Simulation summary

## intermetallic ScTiPt2 (space group Fm-3m, no. 225), compare: mixture
LDA against the same mixture results
ΔE_LDA vs. competing-phase mixture: 123 meV atom⁻¹

## half-Heusler PdTiSb, compare: mixture
LDA against the same mixture results
ΔE_LDA vs. competing-phase mixture: 99 meV atom⁻¹

## Li2PbBi (space group Fm-3m), compare: mixture
LDA against the same mixture results
ΔE_LDA vs. competing-phase mixture: 26 meV atom⁻¹

## K3Na3NO2Br5 (space group P1, no. 1), compare: mixture
LDA against the same mixture results
ΔE_LDA vs. competing-phase mixture: 37 meV atom⁻¹